Simulation summary

Crystal & System & Method & Shortest adsorbate–surface O–Cu distance [Å] \\
\hline
Me2O adsorbed on bare Cu(111) & adsorbed without dissociation, 1.14/nm² & rev-vdW-DF2 & 2.29 \\